First-principles data

Q: What does DFT (r2SCAN) give for monoclinic HgAuSeF (space group P21/m)?
A: The ρ is 8.98 g/cm^3, the energy above the lowest-energy combination of other phases is 86 meV/atom and the cohesive energy is 2.48 eV/atom.

Q: What does DFT (r2SCAN) give for orthorhombic Sc4C5 (space group Pbam)?
A: The ρ is 3.45 g/cm^3, the energy above the lowest-energy combination of other phases is 19 meV/atom, the cohesive energy is 6.57 eV/atom and the density of states at the Fermi level is 0.31 per eV per atom.

Q: What does DFT (r2SCAN) give for GaAlAsP (space group Cc)?
A: The ρ is 3.90 g/cm^3, the energy above the lowest-energy combination of other phases is 19 meV/atom and the cohesive energy is 3.75 eV/atom.

Q: What does r2SCAN+rVV10 give for orthorhombic SrLa3Te4 (space group Cmmm)?
A: The ρ is 6.14 g/cm^3, the energy above the lowest-energy combination of other phases is 26 meV/atom, the cohesive energy is 4.95 eV/atom and the density of states at the Fermi level is 0.56 per eV per atom.

Task: estimate the r2SCAN+rVV10 result for Ba2ZnO3 (space group C2/c).
Answer: ρ 6.26 g/cm^3, energy above the lowest-energy combination of other phases -32 meV/atom and cohesive energy 4.97 eV/atom

Task: estimate the DFT (r2SCAN) result for AgMg2AlTe4 (space group I-4).
Answer: ρ 4.46 g/cm^3, energy above the lowest-energy combination of other phases 12 meV/atom and cohesive energy 3.11 eV/atom

Q: What does r2SCAN+rVV10 give for tetragonal Ga2SiS (space group I-42d)?
A: The ρ is 3.89 g/cm^3, the energy above the lowest-energy combination of other phases is 56 meV/atom and the cohesive energy is 3.82 eV/atom.

Q: What does DFT (r2SCAN) give for rhombohedral Sc3Mo4 (space group R-3m)?
A: The ρ is 6.74 g/cm^3, the energy above the lowest-energy combination of other phases is 165 meV/atom and the density of states at the Fermi level is 1.02 per eV per atom.

Task: estimate the r2SCAN+rVV10 result for monoclinic MgSbF5 (space group P21/c).
Answer: ρ 4.27 g/cm^3, energy above the lowest-energy combination of other phases 38 meV/atom and cohesive energy 4.35 eV/atom

Q: What does r2SCAN+U give for monoclinic LiGdCu6O8 (space group P2/m)?
A: The ρ is 6.67 g/cm^3 and the energy above the lowest-energy combination of other phases is 54 meV/atom.

Task: estimate the DFT (r2SCAN) result for monoclinic Y3Se2S2 (space group C2/m).
Answer: ρ 4.54 g/cm^3, energy above the lowest-energy combination of other phases 3 meV/atom, cohesive energy 5.62 eV/atom and density of states at the Fermi level 0.24 per eV per atom

Task: estimate the DFT (r2SCAN) result for cubic AgAuCd2 (space group Fm-3m).
Answer: ρ 11.75 g/cm^3, energy above the lowest-energy combination of other phases 3 meV/atom, cohesive energy 2.27 eV/atom and density of states at the Fermi level 0.24 per eV per atom

Task: estimate the r2SCAN+rVV10 result for rhombohedral Ba2Rh3Sn (space group R-3m).
Answer: ρ 8.96 g/cm^3, energy above the lowest-energy combination of other phases -17 meV/atom, cohesive energy 4.67 eV/atom and density of states at the Fermi level 0.50 per eV per atom

Q: What does r2SCAN+rVV10 give for monoclinic BeP2 (space group C2/c)?
A: The ρ is 2.50 g/cm^3, the energy above the lowest-energy combination of other phases is -214 meV/atom and the cohesive energy is 4.07 eV/atom.
In experiments on BeP2 (phase not stated), the density is 2.49 g/cm³.

Q: What does DFT (r2SCAN) give for AlB2-type YB2?
A: The ρ is 5.04 g/cm^3, the energy above the lowest-energy combination of other phases is -8 meV/atom, the cohesive energy is 6.12 eV/atom and the density of states at the Fermi level is 0.28 per eV per atom.
In the lab, it shows a density of 5.05 g/cm³ (AlB2 type, calculated from the unit cell).

Task: estimate the r2SCAN+U+rVV10 result for rhombohedral V3MoO6 (space group R3).
Answer: ρ 5.44 g/cm^3 and energy above the lowest-energy combination of other phases 14 meV/atom

Q: What does r2SCAN+rVV10 give for hexagonal KTaSe3 (space group P63mc)?
A: The ρ is 5.49 g/cm^3, the energy above the lowest-energy combination of other phases is 21 meV/atom, the cohesive energy is 4.55 eV/atom and the density of states at the Fermi level is 0.12 per eV per atom.

Task: estimate the DFT (r2SCAN) result for trigonal LuAgTe2 (space group P3m1).
Answer: ρ 7.22 g/cm^3, energy above the lowest-energy combination of other phases 28 meV/atom and cohesive energy 3.92 eV/atom
Experimentally, it has a density of 8.06 g/cm³ (trigonal, CuScS2 type, X-ray).

Task: estimate the DFT (r2SCAN) result for monoclinic IrVO5 (space group C2/c).
Answer: ρ 5.85 g/cm^3, energy above the lowest-energy combination of other phases 59 meV/atom and cohesive energy 5.27 eV/atom

Task: estimate the r2SCANh result for hexagonal ErInO3.
Answer: ρ 8.07 g/cm^3 and energy above the lowest-energy combination of other phases 13 meV/atom

Task: estimate the r2SCAN+U result for Egyptian blue (CaCuSi4O10).
Answer: ρ 3.08 g/cm^3 and energy above the lowest-energy combination of other phases 7 meV/atom
Measurements on it find a density of 3.09 g/cm³ (cuprorivaite, synthetic, from X-ray cell).

Task: estimate the r2SCAN+U result for tetragonal Mg30ZnNiO32 (space group P4/mmm).
Answer: ρ 3.81 g/cm^3 and energy above the lowest-energy combination of other phases 3 meV/atom

Q: What does DFT (r2SCAN) give for trigonal BiGeSbO6 (space group P312)?
A: The ρ is 7.23 g/cm^3, the energy above the lowest-energy combination of other phases is 4 meV/atom and the cohesive energy is 4.47 eV/atom.

Task: estimate the DFT (r2SCAN) result for Y2ScN3 (space group P-3m1).
Answer: ρ 5.41 g/cm^3, energy above the lowest-energy combination of other phases 51 meV/atom and cohesive energy 6.42 eV/atom